When the reaction O(surface) + 2 HCl(g) → 2 Cl(surface) + H2O(g) on initially clean, siloxane-terminated α-quartz SiO₂(0001) with 3.5 O/nm² replaced by Cl (2 Cl per O) (1.44 nm² surface cell) is calculated with HSE06//r²SCAN+rVV10 (remark: not checked against measurements; a rebuilt layer, which a real surface needn't reach), the ΔEr averaged over coverage from 0 to this value is -0.29 eV and the mean energy change of the reaction on going from 2.8 nm⁻² to this coverage is -0.61 eV.

We ran r²SCAN+rVV10 on the reaction H(surface) + 1/2 Br2(g) → Br(surface) + 1/2 H2(g) on diamond(100)-(2×1), with one H on each dimer atom, after replacing 4.0 H per nm² by Br (1.01 nm² surface cell) (remark: this method missed its lab check on metals) and found that its ΔEr averaged over coverage from 0 to this value is 0.04 eV.

We ran r²SCAN+rVV10 on the reaction F(g) → F(surface) on F-covered GaAs(110) at a coverage of 11.8 F atoms/nm², starting from the clean surface (1.35 nm² surface cell) (remark: this method missed its lab check on metals; a rebuilt layer, which a real surface needn't reach) and found that its ΔEr averaged over coverage from 0 to this value is -4.39 eV.

We ran r²SCAN+rVV10 on the reaction O(surface) + 1/2 S2(g) → S(surface) + 1/2 O2(g) on initially bare α-Al2O3(1-102), after replacing 8.2 O per nm² by S (1.22 nm² surface cell) (remark: not checked against measurements; a rebuilt layer, which a real surface needn't reach) and found that its ΔEr averaged over coverage from 0 to this value is 2.47 eV.

When the reaction H(surface) + HF(g) → F(surface) + H2(g) on Ge(100) 2×1 with both atoms of every dimer bearing one H, and F in place of 1.6 H per nm² (1.28 nm² surface cell) is calculated with HSE06//r²SCAN+rVV10 (remark: r2SCAN+rVV10 missed its lab check on metals), the ΔEr averaged over coverage from 0 to this value is -0.20 eV and the mean energy change of the reaction on going from 0.8 nm⁻² to this coverage is -0.19 eV.

When the reaction NH2(surface) + HF(g) → F(surface) + NH3(g) on β-Si3N4(10-10) with 4.5 NH2 and 4.5 NH per nm², after replacing 0.8 NH2 per nm² by F (1.32 nm² cell) is calculated with rev-vdW-DF2//r²SCAN+rVV10 (remark: not checked against measurements), the ΔEr averaged over coverage from 0 to this value is -1.06 eV.

When the reaction O(g) → O(surface) on initially clean cubic TaN(100) after adsorption of 7.8 O atoms per nm² (0.77 nm² surface cell) is calculated with rev-vdW-DF2//r²SCAN+rVV10 (remark: not checked against measurements; a rebuilt layer, which a real surface needn't reach; r2SCAN+rVV10's magnetism here may be an artefact; the starting surface has a lower form), the ΔEr averaged over coverage from 0 to this value is -7.21 eV.

We ran HSE06//r²SCAN+rVV10 on the reaction HCl(g) → Cl(surface) + 1/2 H2(g) on initially bare Si(111), with adatoms and rest atoms (2×2), after adsorbing 3.9 Cl per nm² (1.53 nm² cell) (remark: r2SCAN+rVV10 missed its lab check on metals) and found that its ΔEr averaged over coverage from 0 to this value is -1.71 eV.

We ran rev-vdW-DF2//r²SCAN+rVV10 on the reaction 1/2 O2(g) → O(surface) on initially clean Nb(110) after adsorption of 1.1 O atoms per nm² (0.92 nm² surface cell) (remark: r2SCAN+rVV10 missed its lab check) and found that its ΔEr averaged over coverage from 0 to this value is -4.87 eV.

When the reaction I(g) → I(surface) on initially bare W(110), after adsorbing 3.5 I per nm² (0.85 nm² cell) is calculated with r²SCAN+rVV10 (remark: this method missed its lab check), the ΔEr averaged over coverage from 0 to this value is -3.77 eV.

We ran HSE06//r²SCAN+rVV10 on the reaction HCl(g) → HCl(surface, split or whole) on H-saturated 4H-SiC(0001) (one H on each topmost Si) after 4.1 HCl/nm² of adsorption (0.98 nm² surface cell) (remark: r2SCAN+rVV10 missed its lab check on metals; a rebuilt layer, which a real surface needn't reach; on the hexagonally stacked one of this polytype's two terraces) and found that its ΔEr averaged over coverage from 0 to this value is -0.45 eV and its mean energy change of the reaction on going from 3.1 nm⁻² to this coverage is -0.60 eV.

When the reaction HCl(g) → Cl(surface) + 1/2 H2(g) on Si₀.₅Ge₀.₅(100) with the buckled-dimer p(2×2) reconstruction, originally bare, with an adsorbed Cl density of 6.5 atoms nm⁻² (1.23 nm² surface cell) is calculated with r²SCAN+rVV10 (remark: this method missed its lab check on metals; one random arrangement of the alloy), the ΔEr averaged over coverage from 0 to this value is -1.57 eV.

When the reaction O(surface) + H2S(g) → S(surface) + H2O(g) on initially bare rutile SnO2(110), after replacing 3.1 O per nm² by S (1.29 nm² surface cell) is calculated with RPA@PBEsol//r²SCAN+rVV10 (remark: not checked against measurements; sensitive to the slab's thickness), the ΔEr averaged over coverage from 0 to this value is -0.52 eV.

We ran RPBE//r²SCAN+rVV10 on the reaction 1/2 H2(g) → H(surface) on initially clean Rh(100) after adsorption of 13.9 H atoms per nm² (1.15 nm² surface cell) (remark: r2SCAN+rVV10 missed its lab check; r2SCAN+rVV10's magnetism here may be an artefact) and found that its ΔEr averaged over coverage from 0 to this value is -0.32 eV and its mean energy change of the reaction on going from 10.5 nm⁻² to this coverage is -0.27 eV.

When the reaction 1/2 I2(g) → I(surface) on initially clean Ru(101̄0) after adsorption of 8.7 I atoms per nm² (0.92 nm² surface cell) is calculated with r²SCAN+rVV10 (remark: this method missed its lab check; its electronic state is in doubt; r2SCAN+rVV10's magnetism here may be an artefact), the ΔEr averaged over coverage from 0 to this value is -2.11 eV and the mean energy change of the reaction on going from 6.5 nm⁻² to this coverage is -0.91 eV.

When the reaction 1/2 O2(g) → O(surface) on O-covered InP(110) at a coverage of 16.3 O atoms/nm², starting from the clean surface (1.47 nm² surface cell) is calculated with r²SCAN+rVV10 (remark: this method missed its lab check on metals; a rebuilt layer, which a real surface needn't reach), the ΔEr averaged over coverage from 0 to this value is -3.14 eV and the mean energy change of the reaction on going from 12.2 nm⁻² to this coverage is -3.15 eV.